r2SCAN+U gives trigonal FeYPoO6 [P-31c] an effective mass of electrons in the (001) plane of 0.95 mₑ and a conduction-band effective mass along c of 1.7 mₑ.
r2SCAN+U predicts that VF3 [P21/c] has an average spin moment per V atom including induced moments of 2 μ_B.